Compound; System; Functional; Remark; Result
a free-standing (101) film of 8 cation layers cut from polar orthorhombic (Pca21) ZrO2; polar axis c, with 3 NH3 taken up on each face per 37 Å² cell; r²SCAN+rVV10; "not checked against measurements; it may have no barrier to the lower form; only metastable"; "effective coordination number (ECoN) of cation layer 1 from the positive polar face 6.4; effective coordination number (ECoN) of cation layer 2 from the positive polar face 5.9; effective coordination number (ECoN) of cation layer 3 from the positive polar face 6.4; effective coordination number (ECoN) of cation layer 4 from the positive polar face 6.2; effective coordination number (ECoN) of cation layer 5 from the positive polar face 6.4; effective coordination number (ECoN) of cation layer 6 from the positive polar face 6.5"
slab model of the orthorhombic Pca21 Hf0.5Zr0.5O2 (111) surface (free-standing, 5 cation layers); Ps along c, interleaved Hf and Zr atomic layers, double-sided H2O adsorption, 6 per side per 45 Å² cell; r²SCAN+rVV10; not checked against measurements; "effective coordination number (ECoN) of cation layer 1 from the positive polar face 6.4; effective coordination number (ECoN) of cation layer 2 from the positive polar face 6.5; effective coordination number (ECoN) of cation layer 3 from the positive polar face 6.6; effective coordination number (ECoN) of cation layer 4 from the positive polar face 6.6; effective coordination number (ECoN) of cation layer 5 from the positive polar face 6.7"